Computed values

At the r²SCAN on HSE06 geometries level, Ge on Al's site next to a vacancy of Al in alpha-Al2O3 (R-3c) (charge +1, spin 3/2, about C3 symmetry, nucleus: O with 3 Al at 1.87 to 1.94 Å, with the most spin, mean of 3 alike) (remark: a state with opposed spins is lower; the ground state is unsure; in a test radical the isotropic part was over 25% off the all-electron value) shows a ¹⁷O A_iso of -30.6 MHz and a uniaxial hyperfine constant b of the oxygen-17 nucleus (A∥ = a + 2b) of -38.0 MHz.
According to hybrid DFT (HSE06), a complex of fluorine at an interstitial site and nitrogen on the oxygen site in α-quartz silicon(IV) oxide (charge +1, spin 1/2, about C1 symmetry, nucleus: O with 2 Si at 1.58 to 1.64 Å, 2.63 Å from the atom with the most spin) has a ¹⁷O A_iso of -4.87 MHz, a uniaxial hyperfine constant b of the oxygen-17 nucleus (A∥ = a + 2b) of -3.89 MHz, a ¹⁷O quadrupolar coupling constant C_Q of -4.87 MHz, an electric field gradient asymmetry parameter of 0.29, a ∫(ρ↑ − ρ↓) dV over the atom's Voronoi cell of 0.020 electrons and a local s-channel spin population (PAW-sphere projection) of 0.001 electrons.
According to DD-PBE0 on HSE06 geometries, nitrogen at an interstitial site in bixbyite indium sesquioxide (charge +1, spin 1, about C1 symmetry, nucleus: O with 4 In at 2.16 to 2.26 Å, 2.78 Å from the atom with the most spin) has a ¹⁷O A_iso of -6.65 MHz, a uniaxial hyperfine constant b of the oxygen-17 nucleus (A∥ = a + 2b) of -2.20 MHz, a ¹⁷O quadrupolar coupling constant C_Q of 2.10 MHz and a ∫(ρ↑ − ρ↓) dV over the atom's Voronoi cell of 0.040 electrons.
According to r²SCAN on HSE06 geometries, the oxygen–vacancy pair in diamond (carbon) (charge 0, spin 1, about C3v symmetry, nucleus: O with 3 C at 1.53 Å, part of the defect, 2.73 Å from the atom with the most spin) (remark: in a test radical the isotropic part was over 25% off the all-electron value) has a ¹⁷O A_iso of 18.0 MHz and a uniaxial hyperfine constant b of the oxygen-17 nucleus (A∥ = a + 2b) of -0.40 MHz.
At the PBEsol on HSE06 geometries level, a silicon vacancy in hafnon (hafnium(IV) silicate) (charge +1, spin 3/2, about Cs symmetry, nucleus: O with 1 Si at 1.78 Å and 2 Hf at 2.20 to 2.29 Å, 4.59 Å from the atom with the most spin, mean of 2 alike) (remark: this charge is never the stable one; a lower, rearranged state exists; the state is in doubt; the ground state is unsure) shows a ¹⁷O A_iso of -11.7 MHz, a uniaxial hyperfine constant b of the oxygen-17 nucleus (A∥ = a + 2b) of -21.5 MHz, a ¹⁷O quadrupolar coupling constant C_Q of -5.14 MHz and a ∫(ρ↑ − ρ↓) dV over the atom's Voronoi cell of 0.422 electrons.
According to r²SCAN on HSE06 geometries, gold at an interstitial site in monoclinic hafnium dioxide (charge 0, spin 1/2, about C1 symmetry, nucleus: O with 3 Hf at 2.12 to 2.23 Å and 1 Au at 2.26 Å, 2.26 Å from the atom with the most spin) (remark: this charge is never the stable one; in a test radical the isotropic part was over 25% off the all-electron value) has a ¹⁷O A_iso of -58.2 MHz and a uniaxial hyperfine constant b of the oxygen-17 nucleus (A∥ = a + 2b) of -31.8 MHz.
At the r²SCAN on HSE06 geometries level, aluminum on the lanthanum site in hexagonal lanthanum(III) oxide (P-3m1) (charge +1, spin 1/2, about Cs symmetry, nucleus: O with 5 La at 2.67 to 2.80 Å and 4 O at 2.96 to 3.01 Å, with the most spin) (remark: in a test radical the isotropic part was over 25% off the all-electron value) shows a ¹⁷O A_iso of -88.2 MHz and a uniaxial hyperfine constant b of the oxygen-17 nucleus (A∥ = a + 2b) of -114 MHz.
At the r²SCAN on HSE06 geometries level, a complex of oxygen at an interstitial site and nitrogen at an interstitial site in 4H-carborundum (P6_3mc) (4H polytype, charge 0, spin 1/2, about Cs symmetry, nucleus: O with 1 C at 1.36 Å and 3 Si at 1.81 to 2.10 Å, part of the defect, 2.11 Å from the atom with the most spin) (remark: this charge is never the stable one; in a test radical the isotropic part was over 25% off the all-electron value) shows a ¹⁷O A_iso of -10.4 MHz and a uniaxial hyperfine constant b of the oxygen-17 nucleus (A∥ = a + 2b) of -15.7 MHz.
According to hybrid DFT (HSE06), silicon on the zirconium site in baddeleyite (zirconium oxide) (charge +1, spin 1/2, about C1 symmetry, nucleus: O with 2 Zr at 2.08 to 2.12 Å and 1 O at 2.38 Å, with the most spin) has a ¹⁷O A_iso of -44.6 MHz, a uniaxial hyperfine constant b of the oxygen-17 nucleus (A∥ = a + 2b) of -122 MHz, a ¹⁷O quadrupolar coupling constant C_Q of -13.6 MHz, an electric field gradient asymmetry parameter of 0.27, a ∫(ρ↑ − ρ↓) dV over the atom's Voronoi cell of 0.813 electrons and a local s-channel spin population (PAW-sphere projection) of 0.011 electrons.
According to r²SCAN on HSE06 geometries, tin on the zinc site in wurtzite zinc monoxide (P6_3mc) (charge +1, spin 1/2, about C3v symmetry, nucleus: O with 4 Zn at 1.96 to 1.99 Å, 3.79 Å from the atom with the most spin, mean of 9 alike) (remark: probably depends on the cell's size; in a test radical the isotropic part was over 25% off the all-electron value) has a ¹⁷O A_iso of -17.8 MHz and a uniaxial hyperfine constant b of the oxygen-17 nucleus (A∥ = a + 2b) of -0.78 MHz.
At the r²SCAN on HSE06 geometries level, Si on Hf's site in HfZrO4 (Pc) (polar orthorhombic phase, Hf and Zr in alternate (001) planes, charge -1, spin 1/2, about C1 symmetry, nucleus: O with 2 Zr at 2.08 to 2.13 Å and 1 Hf at 2.15 Å, 2.64 Å from the atom with the most spin) (remark: in a test radical the isotropic part was over 25% off the all-electron value) shows a ¹⁷O A_iso of -47.4 MHz and a uniaxial hyperfine constant b of the oxygen-17 nucleus (A∥ = a + 2b) of -4.10 MHz.
According to hybrid DFT (HSE06), a complex of the oxygen self-interstitial and magnesium on the zinc site in monoclinic indium gallium zinc oxide (InGaZnO4) (P2/m) (Ga and Zn ordered in rows, charge +1, spin 1/2, about Cs symmetry, nucleus: O with 1 O at 1.33 Å, 1 Mg at 2.12 Å and 1 In at 2.23 Å, part of the defect and with the most spin, mean of 2 alike) has a ¹⁷O A_iso of -40.7 MHz, a uniaxial hyperfine constant b of the oxygen-17 nucleus (A∥ = a + 2b) of -83.5 MHz, a ∫(ρ↑ − ρ↓) dV over the atom's Voronoi cell of 0.462 electrons, a local s-channel spin population (PAW-sphere projection) of 0.008 electrons and an atomic p spin population ρ_p (PAW sphere) of 0.393 electrons.